Computed values

Crystal & Symmetry & Method & Lattice constant a [Å] & Lattice constant c [Å] & expt. \\
\hline
Lu5Ge3 & #193 & optB88-vdW & 8.250 & 6.185 & a = 8.24, c = 6.17 Å (hexagonal) \\
wurtzite InN & P63mc & HSE06+D3 & 3.510 & 5.652 & a = 3.545, c = 5.703 Å (wurtzite, 298 K) \\